Computed values

| Formula | Symmetry | Method | Remark | Mixing enthalpy with respect to Fm-3m Fr₂LuAgBr₆ and Fm-3m Fr₂LuAgI₆ [meV atom⁻¹] |
|---|---|---|---|---|
| AgLuFr₂I₂Br₄ | I4/mmm | PET-MAD-S 1.6 (machine-learned potential) | doubtful: the cell and its end members may not have kept one structure | 6.828 |